Calculated properties

SnP3 (R-3m), r2SCAN structure; HSE06 + Boltzmann transport with a constant mean free path (remark: the same calculation in r2SCAN missed its lab check); Hall carrier concentration nH at 295 K (from the magnitude of the mean RH): 2.67 ×10²² cm⁻³; 295 K Hall mobility per nm of MFP: 0.859 cm²/(V s)
H interstitial in an amorphous In-Zn mixed oxide (In:Zn = 1:3 by moles of metal), 153-atom supercell, sample 2; HSE06 + transition-state theory with r²SCAN prefactors (remark: a learned potential made the glass; the activation energy is too high, to judge by measurements); log₁₀(D / cm² s⁻¹) in charge state +1 at 100 °C: -20.9; log₁₀(D / cm² s⁻¹) in charge state +1 at 200 °C: -16.5; log₁₀(D / cm² s⁻¹) in charge state +1 at 300 °C: -13.7; log₁₀(D / cm² s⁻¹) in charge state +1 at 400 °C: -11.7
gas-phase electron-impact dissociative ionization LaHCl₂ + e⁻ → H⁺ + LaCl₂ + 2e⁻; PBE0-D3(BJ)//ωB97X-D3(BJ) (remark: not checked against measurements); thermochemical threshold at 0 K: 16.41 eV
HfRhSn (P-62c), r2SCAN structure; r²SCAN + spin-orbit coupling; Sharvin conductance per unit area through the (0001) plane: 0.332 ×10¹⁵ S/m²; Sharvin conductance per unit area through the (101̄0) plane: 0.115 ×10¹⁵ S/m²; Sharvin conductance per unit area through the (112̄0) plane: 0.118 ×10¹⁵ S/m²; Sharvin conductance per unit area through the (101̄1) plane: 0.235 ×10¹⁵ S/m²
aqueous SiF₃-SnH₃ + HF₂⁻ reaction (Si–Sn cleavage, SiGeSn cluster model), 3 added explicit waters, c(etchant) = 1 mol/L, along the associative path; PBE0-D3(BJ)/SMD//B3LYP-D4 (remark: this method missed its lab check); G_rel of the reactant complex (RC) at 25 °C, with the infinitely separated reactants set to zero: 28.1 kJ/mol; relative Gibbs energy of intermediate 1 (adduct, 25 °C, separated reactants = 0): -6.9 kJ/mol; ΔG_TS2 (Si-F bond forming + H transfer, T = 25 °C, relative to the free reactants): 11.6 kJ/mol; relative Gibbs energy of the adduct INT2 (25 °C, separated reactants as zero): -8.5 kJ/mol; ΔG‡ for Si-Sn bond cleavage via TS3 measured from the separated reactants at 25 °C: -4.3 kJ/mol; ΔG(isolated reactants → IM3) at 25 °C (bond broken and new group on the center in IM3): -21.2 kJ/mol
amorphous InGaZnO4 (cooled at 270 K/ps), In atom (bonded to 5 O at 2.10 to 2.30 Å), defect-free, quenched sample 5; LAK on r²SCAN geometries (remark: such values missed their lab check, which had only other elements; a learned potential made the glass); ¹¹⁵In quadrupolar coupling constant C_Q: 198 MHz
the gas-phase reaction Nb(SiMe3)Cl4 → NbCl4 + SiMe3; a collision-limit estimate on PBE0-D3(BJ) (remark: not checked against measurements); log10 of an upper bound on the high-pressure rate constant in s⁻¹ at 200 °C: 2.4; log10 of an upper bound on the high-pressure rate constant in s⁻¹ at 300 °C: 5.3; log10 of an upper bound on the high-pressure rate constant in s⁻¹ at 400 °C: 7.3
gaseous CF2=CH, name: 2,2-difluorovinyl radical; r²SCAN-D4//ωB97X-D3(BJ) (remark: not checked against measurements); vertical ionization potential: 10.46 eV; vertical electron affinity: 1.03 eV; anion vertical electron detachment energy (VEDE): 2.35 eV